Simulation summary

With r²SCAN, we obtain for Zr5Sn3Se (P63/mcm) an interband imaginary permittivity ε″ at 0.5 eV of 55, an interband imaginary permittivity ε″ at 0.75 eV of 48, an interband imaginary permittivity ε″ at 1 eV of 31, an interband imaginary permittivity ε″ at 1.25 eV of 24, an interband imaginary permittivity ε″ at 1.5 eV of 20 and an interband imaginary permittivity ε″ at 2 eV of 18.